{"compound": "BiMgBaH", "space_group": "P3m1", "method": "r2SCAN with independent particles and r2SCAN's gap, where absorption reaches 1 per μm", "remark": "by direct transitions alone, 0.25 eV above the indirect gap", "optical absorption edge taken at α = 1 μm⁻¹ [eV]": 2.12}
{"compound": "Cd2P2Se6", "space_group": "R-3", "method": "r2SCAN+rVV10 with independent particles and HSE06's gap, where absorption reaches 1 per μm", "remark": "by direct transitions alone, 0.62 eV above the indirect gap", "optical absorption edge taken at α = 1 μm⁻¹ [eV]": 2.76}
{"compound": "I-MoCu2S4", "space_group": "I-42m", "method": "r2SCAN+rVV10 with independent particles and HSE06's gap, where absorption reaches 1 per μm", "remark": "by direct transitions alone, 0.38 eV above the indirect gap", "optical absorption edge taken at α = 1 μm⁻¹ [eV]": 2.28}
{"compound": "TcOF5", "space_group": "Pna21", "method": "r2SCAN+rVV10 with independent particles and HSE06's gap, where absorption reaches 1 per μm", "optical absorption edge taken at α = 1 μm⁻¹ [eV]": 3.76}
{"compound": "Ca2P2Se6", "space_group": "P21/c", "method": "r2SCAN+rVV10 with independent particles and HSE06's gap, where absorption reaches 1 per μm", "remark": "by direct transitions alone, 0.16 eV above the indirect gap", "optical absorption edge taken at α = 1 μm⁻¹ [eV]": 3.30}
{"compound": "P4S5", "space_group": "P21/m", "method": "r2SCAN+rVV10 with independent particles and HSE06's gap, where absorption reaches 1 per μm", "optical absorption edge taken at α = 1 μm⁻¹ [eV]": 3.19}
{"compound": "Nb2TiO7", "space_group": "Cm", "method": "r2SCAN with independent particles and HSE06's gap, where absorption reaches 1 per μm", "remark": "by direct transitions alone, 0.20 eV above the indirect gap", "optical absorption edge taken at α = 1 μm⁻¹ [eV]": 3.92}
{"compound": "ilmenite CdSnO3", "space_group": "R-3", "method": "r2SCAN+rVV10 with independent particles and r2SCAN+rVV10's gap, where absorption reaches 1 per μm", "remark": "by direct transitions alone, 0.55 eV above the indirect gap", "optical absorption edge taken at α = 1 μm⁻¹ [eV]": 2.35}